Relaxed structures from a DFT study of these cases:
- tris(tert-butoxy)(hydroxy)silane adsorbed on a full inhibitor layer of (dimethylamino)trimethylsilane (bound by SiMe3(NMe2) + H* → SiC3H9* + C2H7N; 2.8 per nm²) on amorphous SiO2 with 4.1 OH per nm²
- the reaction OH* + Si(OH)(OtBu)3 → C12H27O4Si* + H2O (Si(OH)(OtBu)3 = tris(tert-butoxy)(hydroxy)silane) at a full inhibitor layer of (dimethylamino)trimethylsilane (bound by SiMe3(NMe2) + H* → SiC3H9* + C2H7N; 2.8 per nm²) on amorphous SiO2 with 4.1 OH per nm²
- the reaction Si(OH)(OtBu)3 → C12H27O4Si* + H* (by O-H scission, and then H2O leaves to the gas; Si(OH)(OtBu)3 = tris(tert-butoxy)(hydroxy)silane) at a full inhibitor layer of (dimethylamino)trimethylsilane (bound by SiMe3(NMe2) + H* → SiC3H9* + C2H7N; 2.8 per nm²) on amorphous SiO2 with 4.1 OH per nm²
- the reaction O-[C3H9Si]* + Si(OH)(OtBu)3 → O-Si(OtBu)3* + [C3H9Si]OH (Si(OH)(OtBu)3 = tris(tert-butoxy)(hydroxy)silane) at a full inhibitor layer of (dimethylamino)trimethylsilane (bound by SiMe3(NMe2) + H* → SiC3H9* + C2H7N; 2.8 per nm²) on amorphous SiO2 with 4.1 OH per nm²
- tris(tert-butoxy)(hydroxy)silane adsorbed on a full inhibitor layer of (dimethylamino)trimethylsilane (bound by SiMe3(NMe2) + H* → SiC3H9* + C2H7N; 2.8 per nm²), less one molecule per cell, on amorphous SiO2 with 4.1 OH per nm²
- the reaction OH* + Si(OH)(OtBu)3 → C12H27O4Si* + H2O (Si(OH)(OtBu)3 = tris(tert-butoxy)(hydroxy)silane) at a full inhibitor layer of (dimethylamino)trimethylsilane (bound by SiMe3(NMe2) + H* → SiC3H9* + C2H7N; 2.8 per nm²), less one molecule per cell, on amorphous SiO2 with 4.1 OH per nm²
- the reaction Si(OH)(OtBu)3 → C12H27O4Si* + H* (by O-H scission; Si(OH)(OtBu)3 = tris(tert-butoxy)(hydroxy)silane) at a full inhibitor layer of (dimethylamino)trimethylsilane (bound by SiMe3(NMe2) + H* → SiC3H9* + C2H7N; 2.8 per nm²), less one molecule per cell, on amorphous SiO2 with 4.1 OH per nm²
- the reaction O-[C3H9Si]* + Si(OH)(OtBu)3 → O-Si(OtBu)3* + [C3H9Si]OH (Si(OH)(OtBu)3 = tris(tert-butoxy)(hydroxy)silane) at a full inhibitor layer of (dimethylamino)trimethylsilane (bound by SiMe3(NMe2) + H* → SiC3H9* + C2H7N; 2.8 per nm²), less one molecule per cell, on amorphous SiO2 with 4.1 OH per nm²

They can include metastable forms and reference structures, such as a clean host or a free molecule. Learned potentials proposed many of the starting structures, and made any amorphous part.

A slab (C24H72O64Si34), relaxed in r2SCAN+rVV10 with the first 34 atoms held:
194
Lattice="12.0481 0 0 -0.1842 12.0409 0 0 0 30" pbc="T T F"
H 6.495 8.504 6
H 1.397 2.37 6.221
H 5.891 4.253 6.189
H 11.44 11.547 6.236
O 0.269 11.591 6.618
O 0.771 2.226 6.933
O 8.161 3.645 7.092
H 10.633 4.226 7.212
Si 6.606 3.958 7.436
Si 6.571 8.685 7.449
Si 0.771 0.764 7.654
O 7.192 10.182 7.744
H 2.94 4.14 7.884
Si 9.444 3.98 8.027
O 5.941 2.668 8.148
O 7.549 7.546 8.092
O 5.076 8.57 8.086
O 2.237 0.405 8.21
O 6.488 5.182 8.481
O 9.145 0.083 8.704
O 11.695 0.874 8.784
O 9.067 5.368 8.81
O 3.884 10.753 8.875
O 9.703 2.679 8.951
Si 7.654 6.183 8.968
Si 7.948 10.878 9.001
Si 3.326 0.06 9.346
Si 10.2 1.178 9.301
Si 4.285 9.267 9.312
O 8.806 9.659 9.647
O 2.968 8.441 9.835
O 6.863 11.426 10.101
O 5.329 9.28 10.562
O 2.308 11.819 10.685
Si 3.042 4.307 9.321
O 3.035 5.899 9.481
Si 5.358 2.507 9.645
O 4.463 1.166 9.657
O 4.4 3.749 9.997
O 1.821 3.592 10.103
O 7.358 6.39 10.587
Si 2.823 7.032 10.581
O 6.593 2.59 10.681
O 10.38 1.129 10.901
Si 9.125 9.446 11.245
O 1.358 6.795 11.254
O 11.76 3.367 11.496
O 10.593 10.013 11.545
O 9.092 3.223 11.649
Si 1.324 3.354 11.622
O 4.072 7.067 11.629
Si 7.103 11.518 11.7
O 8.949 7.939 11.809
Si 10.501 2.434 11.87
Si 7.675 2.461 11.862
Si 4.921 8.438 11.924
O 7.996 0.883 12.039
Si 1.931 0.319 12.09
Si 7.619 7.033 12.074
O 8.094 10.332 12.106
O 1.929 1.95 12.179
O 0.227 11.886 12.251
O 6.345 7.965 12.53
O 1.79 4.614 12.576
Si 1.199 6.136 12.738
O 5.808 11.4 12.654
O 3.957 9.37 12.817
Si 11.334 10.709 12.796
O 2.605 11.638 13.245
O 7.115 2.945 13.281
O 10.786 1.959 13.378
O 7.769 6.066 13.392
O 0.207 9.502 13.372
H 4.829 2.764 13.465
O 11.812 5.992 13.479
O 1.933 7.283 13.648
Si 3.326 10.355 13.935
O 10.306 11.419 13.862
H 3.386 3.475 14.134
Si 1.137 8.563 14.306
Si 5.865 11.492 14.294
C 4.197 2.784 14.351
Si 10.282 0.896 14.48
H 3.775 1.789 14.484
H 5.877 8.062 14.488
O 9.188 4.268 14.637
O 6.227 0.967 14.732
Si 7.336 2.137 14.677
O 8.771 1.385 14.846
H 1.54 4.014 14.848
H 5.37 5.515 14.806
Si 8.564 5.766 14.806
O 9.764 6.857 14.797
O 2.283 9.538 14.882
O 7.066 10.652 14.912
O 4.45 10.993 14.873
Si 11.316 6.534 14.955
O 5.217 8.221 15.174
H 2.058 0.568 15.326
O 0.107 7.874 15.343
H 9.728 3.986 15.384
H 5.022 7.343 15.517
H 9.184 9.19 15.473
H 3.816 5.437 15.626
C 4.88 5.23 15.744
H 7.771 8.186 15.705
O 11.187 1.028 15.811
H 0.614 2.912 15.836
O 6.784 3.124 15.824
H 11.273 10.086 15.783
Si 5.123 3.397 15.86
C 1.415 3.656 15.869
H 2.329 3.153 16.159
O 11.512 5.499 16.178
H 2.426 6.864 16.216
C 8.441 8.878 16.209
O 7.845 5.883 16.272
C 1.911 0.39 16.391
Si 7.404 10.354 16.514
H 5.291 5.817 16.562
H 2.286 11.531 16.659
Si 0.128 0.171 16.847
C 11.518 10.432 16.783
H 2.353 1.224 16.929
H 8.757 2.729 16.949
H 9.27 12.011 16.939
Si 0.858 5.03 16.963
H 8.944 8.343 17.001
C 2.004 6.487 17.146
H 7.861 0.628 17.241
H 5.198 9.426 17.224
H 0.289 9.819 17.16
H 4.595 1.485 17.287
C 8.288 11.772 17.326
C 4.571 2.568 17.435
H 10.644 10.241 17.403
H 5.291 11.18 17.417
H 9.974 3.898 17.511
C 5.847 10.243 17.521
H 1.475 7.311 17.629
H 3.573 2.845 17.777
C 9.377 3.024 17.788
H 2.832 6.203 17.795
Si 7.8 5.916 17.93
H 11.031 8.134 17.859
H 10.054 2.206 18.02
H 5.269 2.82 18.229
H 4.359 5.131 18.397
O 6.451 6.726 18.365
H 8.385 11.555 18.393
O 9.166 6.573 18.518
H 4.13 7.833 18.511
C 11.971 0.69 18.627
H 6.985 1.871 18.607
O 7.609 4.437 18.572
H 6.112 10.145 18.576
H 11.797 3.675 18.745
C 0.554 4.401 18.688
H 9.058 9.498 18.706
H 0.209 1.72 18.834
C 11.076 7.9 18.92
H 10.964 0.515 19.01
C 8.499 3.379 18.972
H 1.474 3.905 19.015
H 11.748 7.056 19.056
H 0.604 0.049 19.199
C 7.61 2.23 19.42
H 0.344 5.193 19.408
C 4.788 5.246 19.389
C 9.693 7.556 19.448
H 7.758 8.556 19.419
C 5.56 6.552 19.508
C 4.611 7.74 19.484
C 8.812 8.809 19.507
H 11.487 8.761 19.453
H 5.443 4.399 19.572
H 5.147 8.665 19.686
H 8.218 1.399 19.78
H 10.013 4.621 19.854
C 9.359 3.809 20.148
H 3.977 5.23 20.121
H 6.965 2.565 20.236
H 3.84 7.614 20.246
H 9.976 2.969 20.477
H 8.971 9.33 20.454
H 7.036 5.706 20.837
C 6.329 6.536 20.822
H 10.564 6.16 20.873
C 9.851 6.98 20.854
H 8.742 4.132 20.989
H 6.86 7.472 20.988
H 8.909 6.635 21.272
H 10.241 7.769 21.501
H 5.626 6.397 21.646

A slab (C12H44O60Si33), relaxed in r2SCAN+rVV10 with the first 34 atoms held:
149
Lattice="12.0481 0 0 -0.1842 12.0409 0 0 0 27.5" pbc="T T F"
H 6.495 8.504 6
H 1.397 2.37 6.221
H 5.891 4.253 6.189
H 11.44 11.547 6.235
O 0.269 11.591 6.618
O 0.771 2.226 6.933
O 8.161 3.645 7.092
H 10.633 4.226 7.212
Si 6.606 3.958 7.436
Si 6.571 8.685 7.449
Si 0.771 0.764 7.654
O 7.192 10.182 7.743
H 2.94 4.14 7.884
Si 9.444 3.98 8.027
O 5.941 2.668 8.148
O 7.549 7.546 8.092
O 5.076 8.57 8.086
O 2.237 0.405 8.21
O 6.488 5.182 8.481
O 9.145 0.083 8.704
O 11.695 0.874 8.784
O 9.067 5.368 8.81
O 3.884 10.753 8.875
O 9.703 2.679 8.951
Si 7.654 6.183 8.968
Si 7.948 10.878 9
Si 3.326 0.06 9.347
Si 10.2 1.178 9.301
Si 4.285 9.267 9.312
O 8.806 9.659 9.647
O 2.968 8.441 9.835
O 6.863 11.426 10.101
O 5.329 9.28 10.562
O 2.308 11.819 10.685
Si 3.013 4.3 9.33
O 3.041 5.896 9.457
O 4.475 1.159 9.661
Si 5.362 2.513 9.663
O 4.373 3.735 9.992
O 1.791 3.619 10.153
O 7.285 6.456 10.512
Si 2.859 7.02 10.572
O 6.54 2.633 10.782
O 10.329 1.087 10.907
Si 9.202 9.478 11.213
O 1.414 6.775 11.265
O 10.679 10.025 11.489
O 11.74 3.242 11.577
O 4.137 7.04 11.588
Si 1.305 3.32 11.673
O 9.01 7.959 11.701
Si 7.107 11.473 11.718
O 9.053 3.168 11.763
Si 10.453 2.34 11.942
Si 7.675 7.072 11.94
Si 4.976 8.404 11.918
Si 7.609 2.453 11.986
Si 1.979 0.306 12.118
O 7.903 0.868 12.085
O 8.186 10.357 12.097
O 1.993 1.937 12.207
O 0.276 11.883 12.324
O 6.414 7.959 12.527
O 1.705 4.578 12.648
Si 1.169 6.12 12.735
Si 11.401 10.651 12.791
O 5.89 11.227 12.763
O 4.003 9.262 12.878
O 7.992 5.936 13.029
O 2.692 11.608 13.246
O 11.702 6.135 13.312
O 0.291 9.43 13.293
O 10.685 1.828 13.448
O 7.115 2.854 13.479
O 1.93 7.195 13.703
Si 3.337 10.291 13.939
O 10.346 11.27 13.876
Si 1.14 8.501 14.312
Si 5.895 11.321 14.406
Si 10.244 0.713 14.535
Si 8.334 6.15 14.612
H 4.29 3.46 14.691
H 5.275 4.927 14.697
O 9.693 7.038 14.717
H 6.649 7.587 14.725
O 6.12 0.835 14.814
Si 7.305 1.922 14.812
Si 11.23 6.581 14.825
O 8.698 1.093 14.888
O 2.292 9.475 14.873
O 4.468 10.801 14.945
O 7.024 10.435 15.122
C 4.678 4.262 15.325
O 7.091 6.945 15.294
O 0.055 7.879 15.331
O 8.69 4.811 15.403
H 8.04 4.158 15.719
H 3.823 4.837 15.693
O 11.096 0.817 15.882
O 11.514 5.4 15.861
O 7.067 2.873 16.103
H 9.627 10.03 16.406
H 8.946 8.418 16.516
H 1.254 10.703 16.53
H 1.76 1.695 16.681
Si 5.67 3.584 16.745
H 11.718 9.943 16.707
Si 7.216 10.148 16.768
H 5.781 8.1 16.88
C 8.903 9.416 16.946
H 4.396 1.476 17.057
C 0.344 10.688 17.128
H 1.873 4.35 17.22
Si 11.84 0.342 17.284
H 10.675 3.038 17.302
H 4.89 9.559 17.348
H 8.003 0.459 17.384
H 6.826 5.689 17.399
C 5.854 9.049 17.408
H 6.271 0.156 17.545
Si 11.648 5.291 17.511
C 1.194 1.519 17.599
C 4.695 2.317 17.686
H 1.926 6.058 17.663
C 7.076 11.762 17.688
C 6.269 4.902 17.909
C 1.423 5.108 17.863
H 0.867 2.482 17.985
C 10.59 3.853 18.022
H 9.544 4.167 18.03
H 11.503 7.736 17.975
H 9.214 9.356 17.991
H 3.783 2.785 18.067
H 0.624 10.341 18.128
H 9.935 6.945 18.18
H 1.882 1.083 18.328
C 11.01 6.833 18.338
H 5.413 5.372 18.402
H 5.253 1.932 18.542
H 6.046 8.823 18.462
H 9.778 11.515 18.645
C 10.62 0.342 18.692
H 9.999 1.236 18.723
H 6.903 4.469 18.687
H 7.202 11.585 18.76
H 1.626 4.835 18.902
H 10.841 3.473 19.015
H 11.177 6.768 19.418
H 11.171 0.284 19.636

A slab (C24H70O63Si34), relaxed in r2SCAN+rVV10 with the first 34 atoms held:
191
Lattice="12.0481 0 0 -0.1842 12.0409 0 0 0 30" pbc="T T F"
H 6.495 8.504 6
H 1.397 2.37 6.221
H 5.891 4.253 6.189
H 11.44 11.547 6.236
O 0.269 11.591 6.618
O 0.771 2.226 6.933
O 8.161 3.645 7.092
H 10.633 4.226 7.212
Si 6.606 3.958 7.436
Si 6.571 8.685 7.449
Si 0.771 0.764 7.654
O 7.192 10.182 7.744
H 2.94 4.14 7.884
Si 9.444 3.98 8.027
O 5.941 2.668 8.148
O 7.549 7.546 8.092
O 5.076 8.57 8.086
O 2.237 0.405 8.21
O 6.488 5.182 8.481
O 9.145 0.083 8.704
O 11.695 0.874 8.784
O 9.067 5.368 8.81
O 3.884 10.753 8.875
O 9.703 2.679 8.951
Si 7.654 6.183 8.968
Si 7.948 10.878 9.001
Si 3.326 0.06 9.346
Si 10.2 1.178 9.301
Si 4.285 9.267 9.312
O 8.806 9.659 9.647
O 2.968 8.441 9.835
O 6.863 11.426 10.101
O 5.329 9.28 10.562
O 2.308 11.819 10.685
Si 3.039 4.306 9.324
O 3.058 5.9 9.467
Si 5.364 2.502 9.65
O 4.467 1.16 9.655
O 4.392 3.734 10.002
O 1.805 3.625 10.121
O 7.377 6.384 10.586
Si 2.831 7.027 10.569
O 6.591 2.581 10.702
O 10.382 1.118 10.905
O 1.355 6.786 11.218
Si 9.119 9.454 11.245
O 10.582 10.041 11.535
O 11.755 3.326 11.555
Si 1.318 3.36 11.64
O 4.074 7.061 11.621
O 9.098 3.202 11.678
Si 7.091 11.523 11.694
O 8.972 7.944 11.804
Si 7.678 2.445 11.884
Si 10.494 2.39 11.919
Si 4.954 8.411 11.922
Si 1.936 0.329 12.085
O 8.015 0.868 12.05
Si 7.647 7.027 12.071
O 8.058 10.316 12.097
O 1.954 1.959 12.176
O 0.226 11.921 12.271
O 6.367 7.934 12.519
O 1.746 4.633 12.597
O 5.754 11.483 12.601
Si 1.163 6.162 12.71
Si 11.328 10.728 12.785
O 4.027 9.319 12.883
O 2.63 11.624 13.212
H 4.726 2.723 13.339
O 7.134 2.914 13.313
O 0.237 9.536 13.331
O 10.743 1.908 13.438
O 7.835 6.053 13.375
O 11.759 6.084 13.432
O 1.913 7.311 13.604
Si 3.341 10.356 13.916
O 10.281 11.384 13.856
H 3.269 3.314 14.096
Si 5.854 11.51 14.24
C 4.169 2.729 14.277
H 5.668 5.561 14.32
Si 1.139 8.593 14.278
Si 10.25 0.827 14.543
H 3.875 1.709 14.511
Si 7.324 2.126 14.728
H 1.166 3.805 14.709
O 9.224 4.322 14.717
O 7.064 10.599 14.716
O 6.228 0.946 14.779
H 3.98 5.578 14.767
Si 8.565 5.813 14.83
O 8.75 1.349 14.942
Si 11.298 6.607 14.929
O 9.738 6.943 14.855
O 2.306 9.535 14.867
O 4.467 10.973 14.871
H 6.123 7.959 15.15
H 1.993 0.731 15.187
C 4.982 5.38 15.151
O 0.097 7.942 15.324
H 9.329 9.291 15.271
H 9.776 4.091 15.474
Si 5.094 3.601 15.645
O 6.73 3.168 15.808
C 1.179 3.502 15.757
H 2.506 6.674 15.771
O 11.14 0.829 15.889
H 0.313 2.85 15.894
H 2.074 2.922 15.922
H 5.202 6.084 15.944
O 11.555 5.545 16.111
C 5.998 8.459 16.112
C 1.972 0.435 16.234
H 4.972 8.833 16.161
Si 7.178 9.878 16.205
O 7.819 5.957 16.277
C 8.977 9.536 16.271
H 2.325 11.532 16.329
H 11.671 9.846 16.441
H 9.48 10.452 16.583
H 2.533 1.179 16.797
Si 0.923 4.998 16.803
C 2.236 6.315 16.759
Si 0.257 0.227 16.924
H 8.842 2.682 16.915
H 6.117 7.719 16.893
H 9.241 8.731 16.942
H 3.153 5.936 17.212
C 4.382 3.155 17.305
C -0.144 10.468 17.3
H 3.324 3.384 17.409
H 1.894 7.168 17.353
H 4.52 2.083 17.474
C 6.673 11.09 17.54
H 5.618 11.364 17.463
H 7.265 12.008 17.473
H 10.815 8.051 17.608
H 10.408 2.886 17.712
H 0.804 10.113 17.717
C 9.383 2.542 17.844
Si 7.815 5.912 17.933
H 11.133 10.298 18.048
H 9.405 1.474 18.062
H 6.753 2.829 18.134
H 4.916 3.693 18.081
H 10.928 6.423 18.271
O 6.241 5.838 18.377
H 4.35 7.745 18.421
H 0.324 2.142 18.548
O 8.718 4.705 18.52
C 10.841 7.475 18.526
H 6.834 10.662 18.534
C 0.191 1.065 18.585
C 0.685 4.63 18.616
O 8.435 7.272 18.578
H 11.754 4.208 18.838
C 8.681 3.322 18.933
H 9.192 9.735 18.896
H 1.447 3.924 18.956
H 3.717 5.329 18.989
H 5.868 8.415 19.044
H 11.324 0.85 19.137
C 7.26 2.818 19.093
H 11.728 7.778 19.087
H 1.027 0.653 19.162
H 0.798 5.539 19.209
C 5.037 7.746 19.268
C 9.592 7.655 19.371
H 7.279 1.788 19.458
C 5.55 6.342 19.559
H 6.704 3.425 19.806
C 4.377 5.415 19.848
C 9.346 9.104 19.77
H 4.716 4.416 20.126
H 4.51 8.132 20.143
H 10.433 3.582 20.203
C 9.411 3.211 20.266
H 10.196 9.488 20.338
H 9.832 5.756 20.381
H 8.455 9.172 20.4
H 9.45 2.163 20.57
C 9.772 6.81 20.633
H 3.799 5.821 20.68
H 7.164 7.194 20.702
C 6.456 6.377 20.781
H 7.005 5.44 20.895
H 8.885 3.77 21.043
H 10.711 7.104 21.105
H 8.978 6.96 21.361
H 5.851 6.53 21.676

A slab (C24H70O63Si34), relaxed in r2SCAN+rVV10 with the first 34 atoms held:
191
Lattice="12.0481 0 0 -0.1842 12.0409 0 0 0 30" pbc="T T F"
H 6.495 8.504 6
H 1.397 2.37 6.221
H 5.891 4.253 6.189
H 11.44 11.547 6.236
O 0.269 11.591 6.618
O 0.771 2.226 6.933
O 8.161 3.645 7.092
H 10.633 4.226 7.212
Si 6.606 3.958 7.436
Si 6.571 8.685 7.449
Si 0.771 0.764 7.654
O 7.192 10.182 7.744
H 2.94 4.14 7.884
Si 9.444 3.98 8.027
O 5.941 2.668 8.148
O 7.549 7.546 8.092
O 5.076 8.57 8.086
O 2.237 0.405 8.21
O 6.488 5.182 8.481
O 9.145 0.083 8.704
O 11.695 0.874 8.784
O 9.067 5.368 8.81
O 3.884 10.753 8.875
O 9.703 2.679 8.951
Si 7.654 6.183 8.968
Si 7.948 10.878 9.001
Si 3.326 0.06 9.346
Si 10.2 1.178 9.301
Si 4.285 9.267 9.312
O 8.806 9.659 9.647
O 2.968 8.441 9.835
O 6.863 11.426 10.101
O 5.329 9.28 10.562
O 2.308 11.819 10.685
Si 3.043 4.299 9.32
O 3.041 5.891 9.478
Si 5.36 2.502 9.643
O 4.463 1.163 9.656
O 4.4 3.742 10
O 1.818 3.573 10.09
O 7.372 6.383 10.587
Si 2.829 7.029 10.571
O 6.605 2.577 10.667
O 10.396 1.129 10.902
O 1.355 6.8 11.229
Si 9.107 9.452 11.252
O 11.774 3.353 11.535
O 9.106 3.224 11.632
Si 1.339 3.349 11.618
O 4.073 7.066 11.622
O 10.567 10.036 11.568
Si 7.09 11.534 11.697
Si 7.69 2.46 11.845
O 8.957 7.942 11.809
Si 10.504 2.425 11.886
Si 4.951 8.418 11.928
O 8.021 0.882 12.033
Si 1.929 0.317 12.09
Si 7.635 7.02 12.078
O 8.047 10.32 12.105
O 1.944 1.946 12.182
O 0.227 11.887 12.282
O 1.825 4.626 12.534
O 6.36 7.934 12.53
O 5.758 11.499 12.612
Si 1.22 6.14 12.713
Si 11.311 10.721 12.82
O 4.026 9.329 12.891
O 7.123 2.962 13.248
O 2.617 11.628 13.232
H 4.866 3.139 13.324
O 10.737 1.952 13.406
O 7.817 6.043 13.382
O 0.176 9.512 13.415
O 11.854 5.959 13.474
O 1.941 7.307 13.609
Si 3.333 10.356 13.931
O 10.272 11.428 13.876
H 3.41 3.786 14.024
C 4.238 3.109 14.212
H 3.838 2.1 14.313
Si 1.136 8.559 14.308
Si 5.823 11.591 14.251
Si 10.208 0.896 14.507
O 6.129 1.063 14.729
Si 7.287 2.197 14.671
H 1.431 3.937 14.689
O 9.182 4.236 14.662
H 5.621 5.867 14.738
Si 8.587 5.75 14.808
O 9.819 6.799 14.788
O 7.071 10.77 14.789
O 8.693 1.384 14.868
O 2.295 9.531 14.877
O 4.458 10.996 14.872
Si 11.364 6.481 14.958
H 7.979 8.309 15.191
H 3.979 5.791 15.321
H 9.365 9.361 15.257
H 9.71 3.955 15.417
O 0.149 7.826 15.355
H 2.024 0.606 15.451
C 5.01 5.558 15.592
H 0.536 2.822 15.691
C 1.366 3.534 15.699
Si 5.143 3.707 15.736
H 11.346 10.072 15.732
O 6.767 3.253 15.767
O 11.077 1.005 15.866
H 2.28 2.991 15.898
C 8.575 8.927 15.867
H 2.437 6.748 16.143
O 11.558 5.432 16.166
O 7.874 5.926 16.274
Si 7.375 10.227 16.322
H 5.297 6.162 16.45
H 5.339 8.821 16.446
C 1.825 0.416 16.507
H 9.015 8.281 16.616
C 11.488 10.403 16.754
H 2.194 11.557 16.79
Si 0.026 0.15 16.893
Si 0.915 4.879 16.876
H 4.417 1.796 17.032
H 8.69 2.653 16.965
H 2.236 1.247 17.077
C 2.09 6.308 17.075
C 5.832 9.556 17.087
H 0.249 9.815 17.189
H 8.944 12.013 17.153
H 7.436 0.416 17.296
C 4.487 2.863 17.266
H 10.574 10.163 17.295
H 5.111 10.339 17.331
C 7.956 11.629 17.399
H 9.957 3.802 17.463
H 3.513 3.201 17.62
H 2.968 5.991 17.636
H 1.596 7.095 17.648
C 9.336 2.958 17.78
H 11.179 8.038 17.757
Si 7.849 5.934 17.93
H 9.992 2.128 18.027
H 6.116 9.041 18.001
H 5.2 2.983 18.077
H 4.497 5.179 18.41
O 6.542 6.766 18.445
H 8.977 9.271 18.384
H 7.951 11.331 18.45
O 9.25 6.564 18.457
H 6.896 1.963 18.639
H 11.808 3.548 18.636
C 0.621 4.208 18.587
O 7.645 4.457 18.566
H 4.162 7.831 18.639
C 11.796 0.569 18.692
C 11.217 7.798 18.816
H 1.503 3.63 18.882
H 11.824 6.903 18.941
H 10.776 0.351 19.02
H 0.004 1.586 18.984
C 8.498 3.375 18.97
H 0.229 11.94 19.249
H 0.488 4.994 19.333
C 7.57 2.265 19.437
C 4.878 5.265 19.423
C 9.822 7.54 19.358
H 11.697 8.621 19.35
C 8.994 8.817 19.369
H 5.519 4.409 19.614
C 5.648 6.566 19.582
C 4.676 7.738 19.595
H 7.965 8.619 19.668
H 8.147 1.395 19.752
H 10.072 4.577 19.807
H 5.189 8.678 19.803
C 9.395 3.792 20.124
H 4.036 5.241 20.118
H 9.431 9.535 20.067
H 6.976 2.612 20.286
H 3.932 7.578 20.378
H 9.986 2.935 20.456
H 10.653 6.175 20.835
C 9.95 7.004 20.783
H 7.135 5.706 20.888
C 6.418 6.527 20.893
H 8.805 4.149 20.97
H 6.938 7.465 21.084
H 8.996 6.68 21.188
H 10.336 7.804 21.418
H 5.718 6.359 21.714

A slab (C21H64O64Si33), relaxed in r2SCAN+rVV10 with the first 34 atoms held:
182
Lattice="12.0481 0 0 -0.1842 12.0409 0 0 0 30" pbc="T T F"
H 6.495 8.504 6
H 1.397 2.37 6.221
H 5.891 4.253 6.189
H 11.44 11.547 6.236
O 0.269 11.591 6.618
O 0.771 2.226 6.933
O 8.161 3.645 7.092
H 10.633 4.226 7.212
Si 6.606 3.958 7.436
Si 6.571 8.685 7.449
Si 0.771 0.764 7.654
O 7.192 10.182 7.744
H 2.94 4.14 7.884
Si 9.444 3.98 8.027
O 5.941 2.668 8.148
O 7.549 7.546 8.092
O 5.076 8.57 8.086
O 2.237 0.405 8.21
O 6.488 5.182 8.481
O 9.145 0.083 8.704
O 11.695 0.874 8.784
O 9.067 5.368 8.81
O 3.884 10.753 8.875
O 9.703 2.679 8.951
Si 7.654 6.183 8.968
Si 7.948 10.878 9.001
Si 3.326 0.06 9.346
Si 10.2 1.178 9.301
Si 4.285 9.267 9.312
O 8.806 9.659 9.647
O 2.968 8.441 9.835
O 6.863 11.426 10.101
O 5.329 9.28 10.562
O 2.308 11.819 10.685
Si 3.014 4.304 9.328
O 3.032 5.898 9.463
O 4.47 1.162 9.661
Si 5.356 2.515 9.657
O 4.376 3.743 9.99
O 1.799 3.613 10.147
O 7.294 6.445 10.52
Si 2.855 7.024 10.577
O 6.538 2.631 10.764
O 10.339 1.097 10.905
Si 9.216 9.473 11.209
O 1.408 6.79 11.272
O 11.736 3.283 11.544
O 10.701 10 11.49
O 4.133 7.043 11.591
O 9.042 3.19 11.722
Si 1.303 3.33 11.666
O 9.009 7.957 11.704
Si 7.121 11.473 11.719
Si 10.451 2.38 11.903
Si 7.669 7.077 11.948
Si 4.97 8.411 11.922
Si 7.607 2.462 11.962
Si 1.994 0.298 12.129
O 7.904 0.878 12.077
O 8.21 10.365 12.087
O 1.966 1.933 12.201
O 0.31 11.834 12.37
O 6.411 7.969 12.527
O 1.707 4.59 12.639
Si 1.179 6.137 12.747
Si 11.377 10.639 12.815
O 5.926 11.205 12.783
O 3.994 9.265 12.881
O 7.976 5.966 13.072
O 2.743 11.633 13.256
O 10.685 1.888 13.409
O 7.105 2.884 13.442
O 11.721 6.139 13.353
O 0.184 9.402 13.418
O 1.94 7.226 13.699
O 10.275 11.317 13.809
Si 3.358 10.298 13.957
H 4.289 3.477 14.438
Si 1.138 8.497 14.368
Si 5.941 11.325 14.428
Si 10.23 0.761 14.477
H 5.227 4.968 14.592
Si 8.324 6.211 14.647
O 9.697 7.078 14.724
O 6.121 0.854 14.79
Si 7.285 1.965 14.784
H 6.647 7.663 14.839
O 8.7 1.176 14.865
H 1.875 2.189 14.874
Si 11.222 6.581 14.861
O 2.277 9.514 14.883
O 4.524 10.758 14.957
H 0.525 3.318 15.067
C 4.606 4.254 15.138
O 7.123 10.526 15.159
O 7.097 6.99 15.362
O 0.13 7.784 15.422
H 3.709 4.782 15.474
O 8.682 4.866 15.464
C 1.228 2.68 15.606
O 11.12 0.812 15.791
H 8.005 4.215 15.752
O 11.349 5.343 15.9
O 7 2.941 16.049
H 10.5 4.893 16.052
H 1.851 3.335 16.219
H 9.956 10.228 16.248
H 2.044 11.904 16.301
H 9.301 8.613 16.526
Si 5.507 3.551 16.606
H 4.394 1.333 16.718
Si 0.34 1.435 16.663
Si 7.544 10.347 16.783
C 9.258 9.649 16.858
C 1.473 0.011 17.076
H 0.587 5.226 17.211
H 6.262 8.249 17.207
H 0.723 11.122 17.16
H 8.515 0.616 17.35
C 4.538 2.175 17.397
H 6.528 5.661 17.397
H 6.761 0.481 17.542
H 2.12 7.609 17.537
H 5.274 9.688 17.498
C 6.275 9.263 17.607
H 3.549 2.553 17.671
C 7.524 11.994 17.663
C 5.931 4.864 17.842
H 10.947 2.992 17.912
O 1.24 5.278 17.929
H 9.614 9.689 17.891
H 2.002 0.172 18.019
H 2.629 9.256 17.955
H 11.796 8.256 18.143
C 11.622 2.175 18.179
H 5.007 5.316 18.215
H 5.015 1.81 18.31
H 8.716 6.384 18.281
C 2.471 8.248 18.348
H 11.034 1.424 18.715
H 6.474 4.455 18.697
H 3.429 7.861 18.702
H 6.49 9.196 18.678
H 0.218 9.864 18.709
H 7.651 11.801 18.733
H 0.31 2.589 18.871
H 9.055 3.999 19.04
C 0.117 8.819 19.002
O 11.045 5.735 19.115
C 8.894 6.698 19.311
H 9.284 7.717 19.294
Si 0.594 5.621 19.387
H 3.283 3.907 19.519
C 1.456 8.28 19.485
H 7.941 6.695 19.842
H 11.424 8.76 19.801
C 9.335 4.34 20.039
C 9.891 5.757 19.975
O 1.28 6.953 20.024
H 3.382 5.502 20.285
H 2.159 10.145 20.322
H 10.088 3.659 20.439
O 0.856 4.434 20.468
C 3.294 4.431 20.475
H 1.994 2.056 20.63
C 1.981 9.117 20.643
H 8.45 4.304 20.678
H 4.172 4.107 21.037
H 2.918 8.699 21.013
C 2.022 4.123 21.257
H 10.705 7.242 21.329
C 10.255 6.249 21.372
H 1.259 9.126 21.462
C 1.932 2.633 21.555
H 10.964 5.569 21.846
H 0.982 2.405 22.04
H 9.358 6.303 21.992
H 2.745 2.322 22.212
H 1.956 6.003 22.311
C 1.963 4.938 22.543
H 1.057 4.695 23.101
H 2.826 4.719 23.175
